First-principles data

Within r²SCAN+rVV10, I4/mmm SnF4(001) on P-4m2 Ga2AsP(100) [zincblende (110)], fit 2 is found to have a separation work of 0.227 J m⁻², a shortest film–substrate distance of 2.18 Å and an interface dipole of 1.79 eV.

Within r²SCAN+rVV10 with HSE06 band edges, cubic NaF(100) deposited on cubic PbSe(100), coincidence cell 2 is found to have a VBO (film relative to the substrate) of -4.41 eV and a CBO (film relative to the substrate) of 4.11 eV.

Within r²SCAN+rVV10, monoclinic PbTi3O7(100) grown on cubic GaSb(110) is found to have a separation work of 0.397 J m⁻², a shortest film–substrate distance of 1.88 Å and an interface dipole of -1.07 eV.

Within r²SCAN+rVV10 with HSE06 band edges, cubic ZnGa2O4(111) deposited on 1:2 ordered perovskite Ba3MgNb2O9(0001) is found to have a VBO (film relative to the substrate) of 0.352 eV and a CBO (film relative to the substrate) of 0.513 eV.

In0.1875Ga0.8125As0.6875Sb0.3125/In0.1875Al0.8125As0.6875Sb0.3125 on InP(001) was studied in HSE06 + SOC, where its CBO (second layer relative to the first layer) equals 0.699 eV, its VBO (first layer relative to the second layer) equals 0.354 eV, its computed band gap of the first layer equals 0.569 eV and its computed band gap of the second layer equals 1.62 eV.

hexagonal ZrB2(10-11) grown on rock-salt MgO(100), coincidence cell 2 was studied in r²SCAN+rVV10 (remark: this method failed a lab check: work of separation), where its separation work equals 1.20 J m⁻².

Within r²SCAN+rVV10, Pnma YAlO3(100) on Pnma YFeO3(100) is found to have a separation work of 3.37 J m⁻², a shortest film–substrate distance of 1.91 Å and an interface dipole of 0.311 eV.

Within r²SCAN+rVV10, Cmce P(010) on Pnma MoO3(100) is found to have a separation work of 0.276 J m⁻², a shortest film–substrate distance of 2.98 Å and an interface dipole of -1.96 eV.

hexagonal BeO(11-20) grown on orthorhombic KO(110), coincidence cell 2 was studied in r²SCAN+rVV10, where its separation work equals 0.784 J m⁻², its shortest film–substrate distance equals 1.57 Å and its interface dipole equals 3.04 eV.

Within r²SCAN+rVV10, the HfN(100)–GaSe monolayer interface (remark: the sheet didn't stay whole) is found to have an unrelaxed W_sep of 1.90 J m⁻², an interlayer distance of 2.79 Å, a contact work function of 2.29 eV and a vacuum level with the sheet relative to that without it of 2.01 eV.

Within r2SCAN meta-GGA, W8Ge (R-3, No. 148) is found to have a K_0 of 298 GPa.

a Ga0.5In0.5As/AlAs heterostructure on In0.25Al0.75As(001) was studied in HSE06 + SOC, where its CBO (second layer relative to the first layer) equals 0.521 eV, its VBO (first layer relative to the second layer) equals 0.576 eV, its computed band gap of the first layer equals 0.727 eV and its computed band gap of the second layer equals 1.82 eV.

NiTa3N2 (P-6m2, No. 187) was studied in DFT (PBEsol), where its total magnetic moment per atom equals 0.0 μB per atom.

tetragonal NbAs(001) on top of orthorhombic MoO3(100) was studied in r²SCAN+rVV10 with HSE06 band edges (remark: this method failed a lab check: a barrier's change between two metals on one substrate), where its electron injection barrier equals 0.161 eV and its hole injection barrier equals 3.04 eV.

Within r²SCAN with HSE06 band edges, a Cu/GaP(001) Schottky junction (remark: this method failed a lab check: a barrier's change between two contacts on one III–V crystal; this method failed a lab check: a barrier's change between two nitrides or other such compounds on Si or Ge) is found to have an electron injection barrier of 1.19 eV and a hole injection barrier of 1.04 eV. Experiment gives Cu on GaP a Schottky barrier for electrons of 1.2 eV (300 K).

cubic La(111) grown on orthorhombic Ag3AsS4(010) was studied in r²SCAN+rVV10 (remark: this method failed a lab check: work of separation), where its separation work equals 3.90 J m⁻².

P63mc AlN(0001)A on Fm-3m Li2O(111), fit 2 was studied in r²SCAN+rVV10 with HSE06 band edges, where its VBO (film relative to the substrate) equals 1.15 eV and its CBO (film relative to the substrate) equals 0.129 eV.

Within r²SCAN+rVV10, Ni(001) in contact with WO3(−101) (remark: this method failed a lab check: a work of adhesion's change between two substrates) is found to have an ideal work of separation (W_sep) of 1.07 J m⁻², a work of adhesion (capped at twice the metal surface energy) of 1.07 J m⁻² and a wetting angle θ of 129 °.

Within r²SCAN+rVV10, cubic TiN(100) grown on X1-La2SiO5(010) (remark: this method failed a lab check: work of separation) is found to have a separation work of 1.03 J m⁻².

ZrSSe on Mo0.25W0.75Se2 was studied in r²SCAN+rVV10 with HSE06 band edges, where its CBO (top layer relative to the bottom layer) equals -1.29 eV.

Within r²SCAN+rVV10, hexagonal C(0001) grown on hexagonal Si3N4(0001), coincidence cell 2 is found to have a shortest film–substrate distance of 3.32 Å and an interface dipole of -0.398 eV.

tetragonal Ba2HfS4(001) grown on rock-salt LuN(100) was studied in r²SCAN+rVV10, where its separation work equals 0.542 J m⁻², its shortest film–substrate distance equals 2.95 Å and its interface dipole equals -0.534 eV.

Be2HfF8 (I41/acd) was studied in r2SCAN meta-GGA, where its ρ equals 4.32 g/cm³, its energy above the convex hull of competing phases equals 40 meV per atom and its cohesive energy equals 5.63 eV atom⁻¹.

Within r²SCAN+rVV10, cubic CdTe(110) grown on rhombohedral RbLuS2(10-11) is found to have a separation work of 0.402 J m⁻², a shortest film–substrate distance of 2.56 Å and an interface dipole of 1.71 eV.

Within r²SCAN+rVV10 with HSE06 band edges, Fm-3m Pt(100) on I-4 ZnAl2Te4(100) (remark: this method failed a lab check: a barrier's change between two metals on one substrate) is found to have an electron injection barrier of 1.56 eV and a hole injection barrier of 0.640 eV.

Within r²SCAN+rVV10 with HSE06 band edges, bcc Mo(110) on top of trigonal MgCl2(0001) (remark: this method failed a lab check: a barrier's change between two metals on one substrate) is found to have an electron injection barrier of 1.75 eV and a hole injection barrier of 5.26 eV.

the (0001) ZnCr4AsS4 surface (P3m1, No. 156) was studied in r2SCAN meta-GGA, where its surface energy σ equals 0.6 J m⁻².

ZrSe2 on MoTe2 was studied in HSE06 with r²SCAN's spin-orbit shift, where its computed band gap of the bottom layer equals 1.37 eV and its computed band gap of the top layer equals 1.08 eV.

Within r2SCAN meta-GGA, a film of Rh3Hf on amorphous Al2O3 (remark: a learned potential made the glass) is found to have a work function Φ of the detached electrode of 4.22 eV and a rigid work of separation of 1.88 J m⁻².

Within r²SCAN+rVV10, hexagonal NbSi2(0001) grown on cubic Ge(111) (remark: this method failed a lab check: work of separation) is found to have a separation work of 2.06 J m⁻².

a film of Ca3Pt on amorphous ZrO2 was studied in r²SCAN with HSE06 band edges (remark: a learned potential made the glass; doubtful), where its hole injection barrier equals 4.40 eV.

Fm-3m Mg2Si(111) on Fm-3m Rb2Te(111) was studied in r²SCAN+rVV10, where its separation work equals 0.294 J m⁻², its shortest film–substrate distance equals 3.02 Å and its interface dipole equals 1.82 eV.